First-principles data

| Compound | Case | Functional | Remark | Result |
|---|---|---|---|---|
| amorphous SiO2 with 4.1 OH per nm² | C atom (in C7H11HfN; bonded to H, 2 C and Hf; one of 5 alike) of the adsorbed product of the step O-H* + O-Hf(C5H5)(NMe2)2* → (O)2Hf(C5H5)(NMe2)* + HNMe2 (earlier: HfCp(NMe2)3 binds at O-H and loses NMe2 as HNMe2), coverage 0.69 per nm² | PBEsol ΔSCF on r2SCAN+rVV10 geometries | not checked against measurements; one small patch, and a learned potential made the glass; the surface is metastable, as it has a lower form; the product may have lower forms | ΔEB(C 1s) vs. C bonded to H, 2 C and Hf in HfCp(NMe2)3(g) 0.78 eV |
| amorphous In-Ga-Zn oxide (In:Ga:Zn = 5:1:3) | O atom (bonded to 3 In and 1 Zn at 2.11 to 2.35 Å), defect-free, quenched sample 1 | LAK on r2SCAN geometries | such values missed their lab check; a learned potential made the glass | nuclear quadrupole coupling constant C_Q of ¹⁷O 3.59 MHz |
| the reaction CH2CCO* → CH2C* + CO* on Rh(111) | - | r2SCAN+rVV10//rev-vdW-DF2 | not checked against measurements; the slab's lower magnetic state isn't used | reaction energy with each species adsorbed separately -1.40 eV |
| aluminium nitride (AlN) | boron-vacancy pair (B_{Al}–V_{N}), charge +1, atom: N with 1 B at 1.53 Å and 3 Al at 1.96 to 1.98 Å, 1.5 Å from the defect | DFT (r2SCAN) | the vacancy's electrons may be shared out unevenly | ground-state q_Bader(N) -2.35 e; change in N Bader charge relative to the perfect crystal 0.05 e |
| O vacancy near the interface of SiO2 on both polar faces of 4H-SiC | 2.5 Å from the C-face 4H-SiC (000-1) interface (interface 2) into the amorphous SiO2, bonded to 2 Si | hybrid DFT (HSE06) | one site in one model; a metastable level; this method missed its lab check; includes rebonding | optical charge-transition level from charge +2 to +1, relative to the 4H-SiC VBM 3.09 eV; reorganisation energy released in charge state +1 after vertical charge transition from +2 2.15 eV; ΔQ between the relaxed geometries of charge states +2 and +1 9.8 amu^½ Å |
| adsorbate cyclo[CH2CHCHCHCHCH] on a TiN(100) slab with N and Ti both in the terminating layer | - | RPBE//rev-vdW-DF2 | the same calculation in rev-vdW-DF2 missed its lab check | E_f (vs. CH4(g), H2(g)) 7.77 eV |
| Pbcn HfO2 (100) slab in vacuum (6 cation layers) | 1 oxygen per 30 Å² of each face exchanged for 2 fluorine apiece, indices for lattice parameters 4.9, 5.7 and 5.2 Å | r2SCAN+rVV10 | not checked against measurements | average bond distance in metal layer 1 counting inward from the surface (mean of top and bottom) 2.027 Å; average bond distance in metal layer 2 counting inward from the surface (mean of top and bottom) 2.080 Å; average bond distance in metal layer 3 counting inward from the surface (mean of top and bottom) 2.081 Å |
| V_O defect in amorphous Ga-Zn oxide, Ga/Zn = 1/2 | simulation cell of 156 atoms, sample ID 7 | HSE06 (relaxed in HSE06) | a learned potential made the glass; not checked against measurements; the RPA puts such levels lower in energy | energy separation EC − ET for the +2/0 transition between the lowest-energy sites of the two charge states 0.08 eV |
| WCl6(ads) on clean Mo(110) | coverage 0.89 per nm², reacted: split into WCl2 (on Mo) and 4 × Cl (on Mo), 4 W-Cl bonds opened | r2SCAN+rVV10 | this method missed its lab check; other products may be lower | ΔE_ads, reactive, from the gas phase (exothermic < 0) -10.02 eV |
| substitutional N at the O site in a-InGaZnO with In:Ga:Zn = 2:3:1 | 6-site average, replaced O surrounded by 1 In and 2 Ga | hybrid DFT (HSE06) | a learned potential made the glass; not checked against measurements, and a related check on crystals missed; the RPA puts such levels lower in energy | transition level ε(+/−) measured down from the CBM 1.08 eV |
| RuAl(110) (clean surface) | surface Ru atom (bonded to 6 Al and 4 Ru, and to N of the adsorbate; 0.1 Å above the adsorbate-free surface's top heavy atom) beside reacted NO (split into N (on Al and Ru) and O (on Al and Ru)), surface coverage 1.00 nm⁻² | RPBE ΔSCF on r2SCAN+rVV10 geometries | its lab check passed, but had no case like this; other products may be lower | XPS chemical shift of Ru 3d5/2 from the substrate component 0.77 eV |
| otherwise H-covered 4H-SiC(11-20) | reaction C3H8(g) → CH(CH3)2* + H* (dissociative adsorption; CH(CH3)2 goes to the Si atom and H to the C atom) at two bonded surface atoms (bare Si and bare C), 1.07 nm² cell | r2SCAN+rVV10 | this method missed its lab check on barriers; a lower path may exist | transition-state energy relative to the adsorbed state 1.35 eV; TS energy vs. separated reactants 0.92 eV; reverse activation energy 3.31 eV; maximum uphill energy along the reaction pathway, from any state to any later one 1.35 eV |